Calculated properties

compound & symmetry & method & elastic shear modulus [GPa] & Young's modulus [GPa] \\
\hline
Li3Ga7Ge6N16 & P63, No. 173 & r²SCAN & 103 & 256 \\
Zr9N10 & P63/mmc, No. 194 & r²SCAN & 122 & 312 \\
TaW3Mo16N10 & Imm2, No. 44 & r²SCAN & 106 & 285 \\
Ti10Si3B17 & Cmcm, No. 63 & GGA-PBEsol & 225 & 512 \\
MgMnAuTe6 & Pca21, No. 29 & r²SCAN & 17 & 46 \\
In5Os(BO3)6 & P321 & r²SCAN & 78 & 204 \\
Sc3WRe5 & R-3m, No. 166 & r²SCAN & 81 & 218 \\
MnCo3B4 & Pm, No. 6 & r²SCAN & 143 & 364 \\
Mn31OsN32 & Pm-3m & r²SCAN & 124 & 309 \\
Mn3FeAl2Ta2N8 & Pc, No. 7 & r²SCAN & 56 & 149 \\
Au2Ti6N5 & R-3m, No. 166 & r²SCAN & 111 & 286 \\
GaAlN2 & P3m1, No. 156 & r²SCAN+rVV10 & 122 & 306 \\
LiTa2B6 & P6/mmm, No. 191 & r²SCAN & 239 & 548 \\
InAlO3 & R3m, No. 160 & r²SCAN & 96 & 249 \\
Ti4CN3 & Pm-3m, No. 221 & r²SCAN & 210 & 507 \\
Pb3Y4O12 & P-1 & r²SCAN & 65 & 169 \\